{"compound": "non-crystalline In-Zn oxide of metal composition In:Zn = 5:1", "system": "In atom (bonded to 5 O; 3.49 Å from the defect) at an O vacancy (charge 0; the missing O was bonded to 3 In; nearest metals In at 2.3 Å, In at 2.3 Å, In at 2.4 Å, In at 2.8 Å and In at 3.2 Å)", "method": "r²SCAN", "remark": "not checked against measurements; a learned potential made the glass; with the core hole its sign may differ", "initial-state In 1s binding-energy shift (relative to its element's mean in the defect-free film) [eV]": 0.43, "initial-state In 1s binding-energy shift (relative to the same atom without the defect) [eV]": -0.04}
{"compound": "non-crystalline In-Zn oxide of metal composition In:Zn = 2:1", "system": "In atom (bonded to 6 O; 3.70 Å from the defect) at interstitial H (charge -1; as H on metal; nearest metals In at 1.8 Å, In at 1.8 Å, In at 3.2 Å, In at 3.5 Å and In at 3.6 Å)", "method": "r²SCAN", "remark": "not checked against measurements; a learned potential made the glass; usually not the lowest form at this charge; includes a lasting rearrangement of the glass; without the cell's charged background, about 0.2 eV higher per unit of positive charge; with the core hole its sign may differ", "initial-state In 1s binding-energy shift (relative to its element's mean in the defect-free film) [eV]": -0.40, "initial-state In 1s binding-energy shift (relative to the same atom without the defect) [eV]": 0.05}